Calculated properties

formula; system; functional; remark; nbb,broken per simulation cell
initially pristine α-Al2O3(0001) with HBr adsorbed at 7.3 nm⁻²; periodic surface cell, 1.37 nm² in area; r2SCAN+rVV10; a rebuilt layer, which a real surface needn't reach; 3
pristine monoclinic HfO2(-111) slab after adding 0.8 HF per nm² as adsorbate; periodic surface cell, 1.31 nm² in area; r2SCAN+rVV10; a rebuilt layer, which a real surface needn't reach; 1
4H-SiC(0001), with one H on each top Si atom, after replacing 6.1 H per nm² by F; 0.98 nm² cell; r2SCAN+rVV10; on the hexagonally stacked one of this polytype's two terraces; 0.0
MgO(100), initially unterminated, after 0.7 O/nm² were exchanged for 2 Cl each; periodic surface cell, 1.41 nm² in area; r2SCAN+rVV10; -; 0.0